Computed values

TiTaMnIr (F-43m), (110)-oriented surface, 4.3 Å slab; DFT-r2SCAN (remark: doubtful); net spin moment: 0.33 μB per atom